A substitutional phosphorus impurity at the silicon site (P_Si) (site 1 of 3) in GeSi5 (space group I-4m2) (on 1 of 25 sublattice sites) was studied in PBE, where its theoretical gap between filled and empty levels equals 0.000 eV.
A substitutional carbon impurity at the gallium site (C_Ga) in ordered In0.75Ga0.25Se0.75S0.25 (space group P3m1) (on 1 of 4 sublattice sites) was studied in HSE06 (remark: doubtful: the step to a band edge, which was taken from another method's bands, may not hold here), where its theoretical gap between filled and empty levels equals 0.000 eV.